DFT results

Formula	Space group	Case	Theory	Cell volume per atom [Å³ per atom]
Co2LaBaO6	P4/mmm	-2% biaxial strain in the (001) plane	MACE-MPA-0 (machine-learned potential)	12.1